First-principles data

crystal; symmetry; functional; K0 [GPa]
Ca4SrO5; I4/m; PET-MAD-S 1.6 (machine-learned potential); 99